Simulation summary

Crystal & Space group & Method & Remark & Magnetic moment [μB/atom] \\
\hline
GdFeNiCu & R3m & DFT (r2SCAN) & the magnetic order is undecided & 1.1 \\
As1 Bi1 Cd1 Cs2 Sr1 & No. 129 & r2SCAN+rVV10 & - & 0.0 \\
Pt$_3$Ga$_2$ & R$\bar{3}$m & DFT (r2SCAN) & - & 0.0 \\
MgHg$_2$ & P6$_2$22 & DFT (r2SCAN) & - & 0.0 \\
BS & C2/m & DFT (r2SCAN) & - & 0.0 \\
Co$_2$Fe$_4$TeSe$_5$ & Pm & DFT (r2SCAN) & - & 0.0 \\
Mg2HgSe3 & Cc & r2SCAN+rVV10 & - & 0.0 \\
Th3GeO8 & P4/nbm & hybrid DFT (HSE06) & - & 0.0 \\
Th(TeO3)2 & P21/c & r2SCAN+rVV10 & - & 0.0 \\
LiSr6Y2O9 & P-31m & DFT (r2SCAN) & - & 0.0 \\
Rb$_2$PdTeS & Imm2 & rev-vdW-DF2 & - & 0.0 \\
zinc-blende ZnSe & F-43m & r2SCAN+rVV10 & - & 0.0 \\
TiRuSi$_4$ & F222 & DFT (r2SCAN) & - & 0.0 \\
AlSi$_2$ON$_3$ & P2$_1$/m & DFT (PBEsol) & - & 0.0 \\
W3TeO12 & R-3 & r2SCAN+U & - & 0.0 \\
Co3Ir & P63/mmc & OFR2 & - & 1.2 \\